Calculated properties

r2SCAN+rVV10 gives N* on clean ZrN(100) (at an adsorbate coverage of 0.73 per square nanometre) a shortest bond from adsorbate N to surface Zr of 2.00 Å.